Computed values

| compound | system | functional | remark | result |
|---|---|---|---|---|
| Mg-doped polar orthorhombic Hf₀.₅Zr₀.₅O₂ (Pca2₁) with Mg on 6.25% of cation sites and charge-compensating vacancies on 3.12% of O sites | cell relaxed to zero stress, single Hf₁₅Zr₁₅Mg₂O₆₂ SQS, all units switched together via the tetragonal structure | LDA | the same calculation in r2SCAN+rVV10 missed its lab check; the tetragonal structure is distorted; real films switch at far lower fields | intrinsic coercive field from the path's steepest slope (forward) 9.1 MV/cm; intrinsic coercive field from the path's steepest slope (backward) 7.9 MV/cm |
| initially bare Cu(111), after adsorbing 9.1 N per nm² | 0.66 nm² cell | r2SCAN+rVV10 | a rebuilt layer, which a real surface needn't reach; from a provisional projection | mean ICOHP of the intact back bonds to Cu before the modification (surface Cu bonded to 2 N of the added atoms) -0.86 eV; mean ICOHP of the intact back bonds to Cu after the modification (surface Cu bonded to 2 N of the added atoms) -0.53 eV |
| amorphous In-Zn mixed oxide with a molar In-to-Zn ratio of 1:3 | 12 O atoms (those within 4 Å of the defect) at an O vacancy (charge +2; the missing O was bonded to 3 In and 1 Zn; nearest metals In at 2.0 Å, In at 2.2 Å, In at 2.6 Å, Zn at 2.8 Å and Zn at 2.9 Å) | r2SCAN | not checked against measurements; a learned potential made the glass; includes a lasting rearrangement of the glass; without the cell's charged background, about 0.2 eV higher per unit of positive charge | mean initial-state O 1s binding-energy shift (relative to the same atoms without the defect) 0.08 eV |
| amorphous In-Ga-Zn-O (In:Ga:Zn = 1:2:1) | 12 O atoms (those within 4 Å of the defect) at an O vacancy (charge +2; the missing O was bonded to 3 Ga; nearest metals Ga at 2.5 Å, Ga at 2.6 Å, Ga at 2.8 Å, Zn at 3.5 Å and Ga at 3.6 Å) | r2SCAN | not checked against measurements; a learned potential made the glass; includes a lasting rearrangement of the glass; without the cell's charged background, about 0.2 eV higher per unit of positive charge | mean initial-state O 1s binding-energy shift (relative to the same atoms without the defect) 0.05 eV |